Calculated properties

| Crystal | System | Method | Remark | Result |
|---|---|---|---|---|
| amorphous HfO2 with 6.7 OH per nm² | Ge2H6 adsorbed, 1.19 nm² cell | transition-state theory on ωB97M-V//r²SCAN+rVV10 | not checked against measurements; one patch of a glass that a learned potential made | Arrhenius E_des for intact molecular desorption at 250 °C 0.58 eV; log10 of the rate constant for non-dissociative desorption in s⁻¹ at 150 °C 8.6; log10 of the rate constant for non-dissociative desorption in s⁻¹ at 250 °C 9.9; log10 of the rate constant for non-dissociative desorption in s⁻¹ at 350 °C 10.8; log10 of the rate constant for non-dissociative desorption in s⁻¹ at 450 °C 11.4 |
| clean W(110) | reaction Hf(NMe2)4 → C8H23HfN4* + H* (by C-H scission; Hf(NMe2)4 = tetrakis(dimethylamido)hafnium) at a full inhibitor layer of (dimethylamino)dimethyl(octyl)silane (bound by SiMe2(nOct)(NMe2) → SiC11H26N* + CH3*; 1.3 per nm²), less one molecule per cell,, surface cell area 1.48 nm² | optB88-vdW//r²SCAN+rVV10 | not checked against measurements | transition-state energy referenced to the reactants at infinite separation -0.70 eV; activation barrier from the adsorbed state 0.63 eV; increase in TS energy caused by the inhibitor, relative to the uninhibited surface, each at its best site 2.23 eV; reaction energy to the adsorbed products, relative to the separated reactants -2.45 eV |
| bare TiN(100) | bis(N,N'-diisopropylacetamidinato)cobalt adsorbed, 1.78 nm² cell | optB88-vdW//r²SCAN+rVV10 | not checked against measurements; the adsorbed molecule has a nearly broken bond | adsorption energy of the intact molecule, negative when bound -3.27 eV |
| dried a-SiO2 substrate with strained Si exposed at the surface and free OH at 1.4 groups/nm² | reaction O-H* + RuCp2 → O-Ru(C5H5)* + CpH (RuCp2 = bis(cyclopentadienyl)ruthenium), surface cell area 1.45 nm² | ωB97M-V//r²SCAN+rVV10 | r2SCAN+rVV10 missed its lab check on barriers; one patch of a glass that a learned potential made; the slab has a lower form | activation barrier from the adsorbed state 2.26 eV; transition-state energy referenced to the reactants at infinite separation 1.41 eV |
| clean Cu(111) | reaction Ru(EtCp)(dmpd) → C14H19Ru* + H* (by C-H scission; Ru(EtCp)(dmpd) = (2,4-dimethylpentadienyl)(ethylcyclopentadienyl)ruthenium) at a full inhibitor layer of aniline (bound by aniline → C6H6N* + ½ H2; 5.4 per nm²), less one molecule per cell,, at a gas pressure of 10 Pa, in a 1.48 nm² simulation cell | transition-state theory on r²SCAN+rVV10 | not checked against measurements; a structure isn't fully relaxed; a surface atom is drawn up, over an unknown barrier; from a constrained structure, not a true saddle; with estimated vibrations | Arrhenius activation energy referenced to the adsorbed state at 250 °C 3.19 eV; log10 of the prefactor of the reaction from the adsorbed state in s⁻¹ at 250 °C 14.1; log k (base 10, k in s⁻¹) for the surface reaction from the adsorbed state at 250 °C -16.6; decadic logarithm of the reaction probability per incident molecule at 250 °C -30.8 |
| clean Ru(0001) | reaction CCTBA → C12H9Co2O6* + H* (by C-H scission; CCTBA = dicobalt hexacarbonyl tert-butylacetylene) at a full inhibitor layer of (dimethylamino)trimethylsilane (bound by SiMe3(NMe2) → SiC5H14N* + ½ H2; 1.9 per nm²), less one molecule per cell,, at a gas pressure of 10 Pa, in a 1.57 nm² simulation cell | transition-state theory on r²SCAN+rVV10 | not checked against measurements; an unconfirmed saddle; with estimated vibrations | Arrhenius activation energy referenced to the adsorbed state at 250 °C 0.16 eV; log10 of the prefactor of the reaction from the adsorbed state in s⁻¹ at 250 °C 13.1; log k (base 10, k in s⁻¹) for the surface reaction from the adsorbed state at 250 °C 11.5; log10 k_r (reverse reaction, k_r in s⁻¹) at 250 °C 7.0; decadic logarithm of the reaction probability per incident molecule at 250 °C 0.0 |